First-principles data

Crystal  Space group  Case  Functional  Longest center-to-vertex distance in the Zn coordination polyhedron [Å]  Average strain perpendicular to the loading direction [%]
CdZn₂O₃  Cm, no. 8  +3% uniaxial strain along [100]  PBEsol  2.031  -1.083